DFT results

hydroxylated β-Ga₂O₃(010) with 5.8 terminal and 5.8 bridging OH/nm², reaction O-InCl2* + H2O → O-InCl(OH)* + HCl (co-reactant's ligand exchange; following O-H* + InCl3 → O-InCl2* + HCl; the grafted In is bonded to one O and two OH of the surface), 1.37 nm² simulation cell | RPBE//r²SCAN+rVV10 (remark: r2SCAN+rVV10 missed its lab check on barriers; the barrier may be largely the molecule's release from another site) | activation energy from the adsorbed state 0.87 eV | energy of the transition state above the separated reactants 0.74 eV | reverse activation barrier measured from the adsorbed final state 0.25 eV | energetic span of the reaction path, desorption included (largest rise from any state to a later one) 0.87 eV
Re in P63/mmc, dissolved Na | RPBE on r²SCAN geometries (remark: the same calculation in r2SCAN missed its lab check on differences between solutes) | equilibrium vacancy-mechanism diffusion activation energy Q, measured from its lowest-energy site 4.18 eV
Zn-substituted ScSi(010) (Sc-terminated, one Sc → Zn, site depth 2.6 Å), axes c < a < b | rev-vdW-DF2 | height of the zinc atom over the uppermost atoms of the pristine surface -2.95 Å | off-center displacement of Zn 0.32 Å | Zn–Si NN distance 2.53 Å | q_Bader(Zn) 0.15 e | largest host-lattice atomic displacement u_max 0.10 Å
α-quartz germanium(IV) oxide in P3₁21, no. 152, complex of an interstitial H atom and substitutional F on the O site (Hᵢ–F_{O}), charge 0, C1 symmetry, local vibrational mode: the 2nd highest of 3, mainly a stretch of Ge-F, in a phonon gap | r2SCAN | fraction of the mode's kinetic energy localized on the defect's F atom 0.67 | kinetic energy fraction of the mode localized on a Ge neighbor at 1.74 Å from the defect F 0.18 | fraction of the mode's kinetic energy localized on the defect's H atom 0.08 | vibration angle of the defect's F atom with respect to the c-axis 57 °
the transition state in the aqueous cleavage of the Si-H bond of SiH3-H by water (helped by H3PO4), 3 further explicit waters, etchant at 1 mol/L, direct path with no adduct; at this point: Si-O forms, Si-H breaks and 4 H transfers | ωB97M-V/SMD//B3LYP-D4 | WBI of the Si–H bond to the leaving group 0.41 | q_IAO(central Si) 0.81 e | partial charge on the leaving hydrogen from intrinsic atomic orbital analysis -0.22 e | Wiberg index of the developing Si···O bond 0.38
the reaction H2O* + F* → HF* + OH* on Rh(111) precovered with 11.9 F per nm², 1.01 nm² cell | r²SCAN+rVV10//rev-vdW-DF2 (remark: not checked against measurements; an adsorbed state may be short-lived; the slab's lower magnetic state isn't used) | energy of reaction with all species adsorbed separately -0.14 eV
reaction Al(CH₃)₂F* → Al(CH₃)F* + CH₃* on Al-terminated D0₂₃-ZrAl₃(110) | r²SCAN+rVV10//rev-vdW-DF2 (remark: the same calculation in rev-vdW-DF2 missed its lab check; the top lies below the separated reactants or products) | activation energy (Ea) relative to the adsorbed reactant state 0.03 eV | transition-state level on the energy profile, with the gas-phase reactant as zero -1.76 eV
indium gallium oxide (amorphous, 2 In per 1 Ga), O atom (bonded to 2 In and 1 Ga; 2.38 Å from the defect) at interstitial H (charge -1; as a hydroxyl; nearest metals Ga at 2.4 Å, In at 2.7 Å, In at 2.8 Å, Ga at 2.8 Å and In at 3.0 Å) | LAK on r²SCAN geometries (remark: such values missed their lab check; a learned potential made the glass; it may ionize in a larger cell; metals trap two of the electrons, and in HSE06 such forms are almost never as stable as charge +1) | C_Q(¹⁷O) 3.65 MHz
(101̄0) surface of GaN, capped with one NH₂ per top-layer Ga and one H per top-layer N, after uptake of 8.1 HCl per nm², removal of one surface atom as NH3(g), in-plane supercell area: 0.99 nm2 | rev-vdW-DF2//r²SCAN+rVV10 (remark: not checked against measurements; an upper bound) | removal energy at the easiest site found, with any ligands taken from the surface 0.62 eV
pre-reaction complex of the gas-phase protolysis RuCl₄ + CH₃CH(CH₃)OH → Ru(CH₃CH(CH₃)O)Cl₃ + HCl, singlet state | PW6B95-D3(BJ)//ωB97X-D3(BJ) (remark: not checked against measurements; a ground state's spin is unsure) | 298 K enthalpy referenced to the isolated reactants -65.8 kJ mol⁻¹
the reaction SiH2I2* → SiH2I* + I* on Si-terminated CoSi2(111) precovered with 6.3 I per nm², 1.12 nm² cell | harmonic transition-state theory on rev-vdW-DF2 (remark: this method missed its lab check on clean surfaces' barriers; the layer has a lower arrangement that the search missed; a lower path may have been missed) | base-10 logarithm of the forward reaction rate constant in s⁻¹ at 200 °C 0.9 | base-10 logarithm of the forward reaction rate constant in s⁻¹ at 300 °C 2.9 | base-10 logarithm of the forward reaction rate constant in s⁻¹ at 400 °C 4.3 | log10 γ (reaction probability per gas-phase collision with the surface, no blocking by the layer, 300 °C) -9.8
low quartz (silicon(IV) oxide), complex of substitutional Sn on the Si site and substitutional S on the O site (Sn_{Si}–S_{O}), overall spin moment 1 μB when the defect charge is +1, 0 μB when it is 0 | HSE06 (remark: such energies were too low in their lab check) | vertical emission energy for recombination of a conduction band electron with the defect in charge state +1 5.26 eV | vertical optical ionization energy, electron to the conduction band, initial charge state 0 7.49 eV | vertical luminescence energy for valence-band hole capture, initial defect charge 0 0.33 eV | vertical optical ionization energy, hole to the valence band, initial charge state +1 2.56 eV
InP (indium monophosphide) in F4̄3m, no. 216, Ge on In's site at the P core of the Lomer edge dislocation, Burgers vector 1/2⟨110⟩, line along ⟨110⟩, glide plane (001), core structure: 5/7 ring, one defect per 16.7 Å of line | dielectric-dependent r²SCAN hybrid on r²SCAN geometries (remark: the same calculation in r2SCAN missed its lab check in Si; includes the potential of a charged line, which depends on the cell; the crystal between the cell's cores is strongly sheared) | binding energy to the dislocation in charge state +1 (positive = attractive) 0.61 eV
rhombohedral lanthanum aluminium oxide, substitutional Ga on the La site (Ga_{La}) | r2SCAN | d_min(Ga–O), q = -2 2.65 Å | Ga off-site displacement, q = -2 0.01 Å
V solute at the (101̄2)[12̄10] symmetrical tilt grain boundary in hcp Ru, one segregated atom for every 0.69 nm² of boundary | RPBE (remark: only its sign in r2SCAN was checked against measurements) | ΔW_sep per solute atom (Rice-Wang), solute at the most stable site of either fracture surface, negative for embrittlement -0.09 eV
Zn₂SnO₄ (P₄₁₂₂) with 3.12% of the O sites occupied by F (1.5×10²¹ cm⁻³), ordered neutral dopants, site coordinated by 3 Zn + 1 Sn, undoped-host r2SCAN lattice, point symmetry 1, no SOC | r2SCAN (remark: the same calculation in HSE06 missed its lab check; another form is close in energy, and other methods may prefer it) | computed Δ(EC − EV) of the pristine host with the same density n of jellium-compensated electrons -0.021 eV | optical gap widening in a charged cell of the undoped host with as many extra electrons and a uniform positive background 1.362 eV | electron optical mass in the jellium-doped pure host at equal carrier density 0.469 m_0 | unscreened plasma energy ħω_p of the undoped host at the same electron density in jellium 2.13 eV
Si(110):H (1 H per top Si), etch step (*Si)(*SiH)2Si• + XeF2(g) → (*Si)(*SiH)2SiF + XeF(g) (the dangling bond taking F from XeF2), lateral cell size: 1.25 nm² | r²SCAN+rVV10 (remark: other bonds change too) | zero-point vibrational energy (ZPVE) correction to the reaction energy, with reactants and products at infinite separation 0.00 eV
amorphous 2:3:1 indium-gallium-zinc oxide, In atom (neighbours O at 2.02, 2.04, 2.07, 2.18 and 2.40 Å; nearest metal Ga at 2.90 Å; 2.54 Å from the defect) at an O vacancy (charge +2; the missing O was bonded to 1 In and 2 Ga; nearest metals Ga at 2.4 Å, In at 2.5 Å, Ga at 3.4 Å, In at 3.4 Å and Ga at 3.4 Å) | r2SCAN (remark: such values missed their lab check, which had only other elements; a learned potential made the glass; includes a lasting rearrangement of the glass) | ¹¹⁵In quadrupolar coupling constant C_Q 307 MHz | asymmetry parameter of the nuclear quadrupole interaction 0.52
AuAl₂ (gold dialuminide) in Fm3̄m, no. 225, vanadium diffusing by the vacancy mechanism, occupying the Al lattice site, associated with a missing Al atom | RPBE on r²SCAN geometries (remark: not checked against measurements; activation energies built on it missed their lab check) | activation energy for migration in three dimensions 1.17 eV | highest transition-state energy among the impurity hops, referenced to the ground-state impurity–vacancy complex 1.17 eV
diffusion of the pair of substitutional Mn and a vacancy on Si sites along the Σ11 (113)[1-10] symmetric tilt grain boundary in fluorite NiSi2 | r2SCAN (remark: not checked against measurements) | migration barrier along [11̄0] 2.22 eV | migration barrier along [332̄] 2.59 eV | minimum migration barrier over directions, relative to the bulk value 0.80 eV | migration barrier in the easiest direction minus the bulk's, plus the segregation energy 0.06 eV
fully OH-covered Si-face 4H-SiC(0001) surface (one OH on each surface Si), band of the Si-O stretch of OH bonded to Si (the lower in wavenumber of 2 such; 8 modes per cell) at the reacting site before the step O-H* + MoO2Cl2 → O-MoO2Cl* + HCl, slab model with a cell area of 1.0 nm² | r²SCAN+rVV10 (remark: an idealized termination) | intensity-weighted mean harmonic frequency 854 cm⁻¹ | harmonic frequency with H replaced by D 853 cm⁻¹
RuAl in Pm-3m, La migration by the vacancy mechanism, on Al's site, paired with a vacancy of Al | r2SCAN (remark: a structure wasn't relaxed in its final electronic state; in the lowest pair an atom of Ru has filled the Al vacancy and left its own site empty) | Bader charge on La in the most stable configuration 0.84 e | μ(La) in the lowest-energy state 0 Bohr magnetons | defect relaxation volume in the ground state 10.7 Å^3 | shortest La-Ru distance in the lowest-energy state 2.53 Å | shortest La-Al distance in the lowest-energy state 2.96 Å
B1 magnesium monoxide, substitutional Cu on the Mg site (Cu_{Mg}), neutral charge state with 1 unpaired electron | HSE06 (remark: its small supercell probably lowers the symmetry; from a small supercell, whose images affect the defect strongly) | d(Cu–O) to the closest O atom 2.02 Å | k_stretch(Cu–O) for the nearest O 3.2 eV/Å² | Cu–O distance to the 2nd nearest O atom 2.04 Å | k_stretch(Cu–O) for the 2nd closest O atom to Cu 2.5 eV/Å² | 3rd to 6th shortest Cu–O interatomic distance 2.15 Å | Cu–O stretching force constant for the 3rd to 6th nearest O atoms 1.4 eV/Å²
Tm:ZrO₂ in the antipolar Pbca phase, 12.5 cation% Tm, with compensating V_O on 3.12% of O sites, unstressed, disorder represented by a single Zr₂₈Tm₄O₆₂ quasirandom cell | HSE06 on r²SCAN+rVV10 geometries (remark: not checked against measurements; 4f levels left out) | computed band-gap energy (counting any defect levels) 5.3 eV
Si vacancy near the Si/Si₀.₇₅Ge₀.₂₅(001) interface, with the Si pseudomorphic, 2.1 Å from the interface 1 plane, in Si₀.₇₅Ge₀.₂₅, coordinated to 4 Si | r2SCAN (remark: one site in one model; shallow levels aren't counted; a nearby site is lower; a lower state of another sort isn't counted) | equilibrium trap charge state with the Fermi level at Ev of Si₀.₇₅Ge₀.₂₅ 0.00 e | q (EF at Si₀.₇₅Ge₀.₂₅ CBM) -2 e
Si-O bond cleavage in Si(OH)F₂-OH by HF₂⁻ in aqueous solution, with 3 extra explicit water molecules and 1 M etchant, via an associative route | ωB97M-V/SMD//B3LYP-D4 (remark: this method missed its lab check) | ΔE(TS2, 2 H transfers) relative to separated reactants -43.2 kJ mol⁻¹ | Eel(INT3, adduct) − Eel(separated reactants) -64.2 kJ mol⁻¹
TaCl₅ adsorbed on the clean GaAs(110) surface, associative (non-dissociative) adsorption at 0.74 nm⁻² | r²SCAN+rVV10 | surface deformation energy 0.26 eV | deformation energy of the adsorbate 0.76 eV | interaction energy (E_int) of the distorted fragments, adsorbate and surface -2.56 eV | nonlocal vdW term of the adsorption energy -0.52 eV | ΔZPVE upon adsorption 0.01 eV | maximum adsorbate vibrational wavenumber (harmonic approximation) 384 cm⁻¹
Cl-covered Cu(111) (9.1 Cl nm⁻², added to the bare surface), one impact of a neutral 25 eV Ar atom, 0° incidence, targeted 0.1 Å from the center of the widest gap between the uppermost atoms, passing 0.09 Å from Cu at −0.5 Å and 1.39 Å from Cu at −2.5 Å relative to the top, 0 K slab | r²SCAN molecular dynamics (remark: the total energy wasn't well conserved; the adsorbed layer starts crowded, so much of this may come from its strain's release; one trajectory, not a mean) | final kinetic energy of the remaining atoms after 539 fs 4.32 eV | ΔPE at the last time step (539 fs) 4.81 eV | energy transferred to the surrounding solid, modelled by damping, over the full 539 fs trajectory 12.97 eV
zinc-blende SiGe in F-43m, Cr on Si's site, an ordered alloy, charge -1, spin 3/2, about C3v symmetry, nucleus: Ge with 3 Si at 2.37 to 2.40 Å and 1 Cr at 2.46 Å, 2.46 Å from the atom with the most spin, mean of 3 alike | DD-PBE0 on HSE06 geometries (remark: may be spin-contaminated; the isotropic part lacks core polarization) | isotropic hyperfine coupling A_iso of the ⁷³Ge nucleus 22.6 MHz | ⁷³Ge anisotropic hf coupling A_aniso (A∥ = A_iso + 2A_aniso) 1.90 MHz
Ir(C2H4)2Cp adsorbed on Ir(111) precovered with 3.7 NH per nm², periodic surface cell of 1.61 square nanometres | r²SCAN+rVV10//rev-vdW-DF2 (remark: the same calculation in rev-vdW-DF2 missed its lab check on clean surfaces; the layer has a lower arrangement that the search missed; the search may have missed a lower arrangement of the layer; it binds differently on the clean surface) | change in adsorbate binding energy from the clean surface (positive = weakened, negative = strengthened) 0.25 eV
amorphous 2:1:1 indium-gallium-zinc oxide, In atom (bonded to 6 O; 3.29 Å from the defect) at an O vacancy (charge +2; the missing O was bonded to 3 In and 1 Ga; nearest metals In at 2.2 Å, In at 2.3 Å, Ga at 2.4 Å, In at 2.5 Å and In at 3.3 Å) | HSE06 on r²SCAN geometries (remark: such values missed their lab check, which had only other elements; a learned potential made the glass; the sign means little, as η is near 1) | ¹¹⁵In quadrupolar coupling constant C_Q 180 MHz
indium zinc oxide (amorphous, 1 In per 2 Zn), Zn atom (with a share of the trapped electrons; neighbours O at 1.89, 2.05 and 2.07 Å; nearest metal In at 2.46 Å; 3.06 Å from the defect) at an O vacancy holding one H (charge -1; as H on metal; the missing O was bonded to 3 Zn; nearest metals Zn at 1.7 Å, Zn at 1.7 Å, Zn at 2.8 Å, Zn at 3.1 Å and In at 3.1 Å) | r²SCAN ΔSCF (remark: not checked against measurements; a learned potential made the glass; it may ionize in a larger cell; metals trap two of the electrons, and in HSE06 such forms are almost never as stable as charge +1; includes a lasting rearrangement of the glass; without the cell's charged background, about 0.2 eV higher per unit of positive charge) | ΔBE(Zn 2p) relative to the Zn mean in the defect-free film -0.39 eV